Computed values

DFT (r2SCAN) predicts that As substituting for O (site 1 of 2) in Pb3O4 (space group P42/mbc) (1 in 16) has a net μ_spin per cell of 1 μB and a largest local spin magnetic moment μ_spin of 0.435 μB.